Formula & Symmetry & Case & Method & Remark & Defect–dislocation interaction energy, attraction counted as positive, Fermi energy 0.09 eV above the valence band edge [eV] & Defect–dislocation interaction energy, attraction counted as positive, Fermi energy 0.97 eV above the valence band edge [eV] \\
\hline
Si & Fd$\bar{3}$m & K_i at the 90° Shockley partial, Burgers vector 1/6⟨112⟩, line along ⟨110⟩, glide plane (111), core structure: glide set, with the double-period reconstruction, one defect per 15.4 Å of line & HSE06 on r2SCAN geometries & the same calculation in r2SCAN missed its lab check & 2.78 & 2.59 \\